DFT results

Q: What does HSE06 give for a titanium dopant on a molybdenum site (12-fold site) in Mo3Al8 (space group C2/m) (substitution level 1/9) (remark: doubtful: the cell isn't fully relaxed)?
A: The density of states within about 0.4 eV of the Fermi level is 0.252 states/eV per atom.

Task: estimate the HSE06 result for a phosphorus dopant on a tellurium site in AgHg2GaTe4 (space group I-42m) (substitution level 1/16).
Answer: computed widest gap near the Fermi level 0.581 eV and computed gap between filled and empty levels 0.000 eV

Task: estimate the PBEsol result for IrZnGa (space group P-62m).
Answer: density of states within about 0.4 eV of the Fermi level 0.371 states/eV per atom

Q: What does PBEsol give for K2CdGeO4 (space group I-4)?
A: The electron effective mass is 0.39 m_e.

Q: What does HSE06 give for the (010) surface of Sr3Cu2O5 (space group Immm) (7.8 Å film)?
A: The computed band gap is 0.6 eV.

Task: estimate the r2SCAN result for a film, in (001) orientation, of CaMgF4 (film thickness ~8 Å, plane indexed on the ordered lattice).
Answer: computed band gap 6.9 eV

Task: estimate the PBEsol result for a cerium dopant on a molybdenum site in MoP2 (space group Cmc21) (substitution level 1/12).
Answer: density of states within about 0.4 eV of the Fermi level 0.314 states/eV per atom

Task: estimate the vdW-DF2 result for a (101) film of CoIn2 (about 8 Å thick).
Answer: density of states within about 0.2 eV of the Fermi level 0.869 states/eV per atom

Q: What does TM give for a neutral magnesium vacancy defect in MgLa2YO (space group P4/mmm) (supercell size: 40 atoms)?
A: The density of states within about 0.4 eV of the Fermi level is 0.897 states/eV per atom.

Task: estimate the rVV10 result for a bismuth dopant on a hafnium site (5-fold site) in Hf3S4Te2 (space group C2/m) (substitution level 1/9) (remark: doubtful: the average over energy may be far from the value at the Fermi level itself, and can even change the other way).
Answer: density of states within about 0.4 eV of the Fermi level 0.146 states/eV per atom

Task: estimate the BEEF-vdW result for an indium dopant on a boron site in RbBC4N4 (space group I41/a) (substitution level 1/4) (remark: doubtful: it includes the strain energy of another functional's geometry).
Answer: substitution energy 2.1 eV

Q: What does SevenNet-0 (machine-learned potential) give for a neutral oxygen vacancy defect in SrB2NbO6 (space group R-3) (30-atom supercell, referenced to the pure elements)?
A: The formation energy is 5.4 eV.

Q: What does PBEsol give for the (001) face of TaPt3Ni (space group C2/c) (6.7 Å thick film)?
A: The surface energy is 2.2 J/m2.

Q: What does r2SCAN give for the (11-20) surface of Si3CGe2 (space group P3m1) (3.6 Å film)?
A: The mean distance to the nearest neighbour is 2.066 Å, the distance between the film's outermost nuclei is 2.768 Å and the shortest distance between two atoms is 1.798 Å.

Q: What does mBEEF give for In substituting for Mn in Y2MnSe4 (space group I41/amd) (1 in 4) (remark: doubtful: the moment doesn't fit the electron count, so bands are partly filled on this k-mesh)?
A: The computed widest gap near the Fermi level is 0.713 eV and the computed gap between filled and empty levels is 0.000 eV.

Q: What does r2SCAN give for V substituting for Ta (10-fold site) in Ta2Ni3 (space group P4/nmm) (1 in 16)?
A: The density of states within about 0.4 eV of the Fermi level is 0.480 states/eV per atom.

Q: What does HSE06 give for the (10-10) surface of Sc4RuCu2Ga (space group R-3m) (6.6 Å film)?
A: The work function is 3.5 eV.

Task: estimate the PET-OMat-S (machine-learned potential) result for Co3Ni2Cu3 (space group R3m).
Answer: formation energy 0.1 eV/atom

Q: What does HSE06 give for the (010) face of Mg5SSe4 (space group Immm) (5.4 Å thick film)?
A: The ionization potential is 6.0 eV.

Q: What does HSEsol give for the (100) face of CaCoMnGe2 (space group I-4m2) (5.9 Å thick film) (remark: doubtful)?
A: The spin polarisation near the Fermi level is 44.50 %.

Task: estimate the PBEsol result for the (010) face of AgGaTe2 (space group P21/c) (4.1 Å thick film).
Answer: electron affinity 3.6 eV

Q: What does BEEF-vdW give for neutral antisite copper on the aluminum sublattice in La2Cu3Al (space group P63/mmc) (36-atom supercell, referenced to the pure elements) (remark: doubtful: it includes the strain energy of another functional's geometry)?
A: The formation energy is 0.9 eV.

Q: What does HSE06 give for the (100) face of TiMoVO6 (space group P42nm) (7.0 Å thick film)?
A: The largest spin moment on one atom is 1.605 μB.

Task: estimate the optB86b-vdW result for CrCo5Ga4 (space group P4/mmm).
Answer: magnetic moment 0.4 μB/atom

Q: What does PBEsol give for Cd3Zn2SeS4 (space group Cm)?
A: The volume is 23 Å³/atom.

Task: estimate the HSE06 result for a neutral antimony vacancy defect (site 1 of 2) in Sn4Sb3Te (space group Cmmm) (supercell size: 32 atoms).
Answer: density of states within about 0.4 eV of the Fermi level 0.414 states/eV per atom

Task: estimate the HSE06 result for AgCuSb (space group P4/nmm) (remark: doubtful: it includes the strain energy of another functional's geometry).
Answer: formation energy 0.0 eV/atom

Q: What does r2SCAN give for HfMoGe (space group P31m)?
A: The lattice constant a is 7.141 Å and the lattice constant c is 3.482 Å.

Q: What does r2SCAN give for neutral antisite tellurium on the tin sublattice in SnSTe (space group I41md) (24-atom supercell, referenced to the pure elements)?
A: The formation energy is 0.8 eV.

Q: What does r2SCAN give for HfZrMo4O16 (space group C2)?
A: The formation energy is -2.6 eV/atom.

Task: estimate the LDA result for a free-standing 2D crystal of GeO (space group Pca21) (thickness of 2 layers).
Answer: electron effective mass 0.88 m_e

Task: estimate the PBEsol result for a neutral P-on-Cu antisite (next to 10 Cu and 2 P) in Cu7P (space group Fm-3m) (32-atom cell).
Answer: density of states within about 0.4 eV of the Fermi level 0.314 states/eV per atom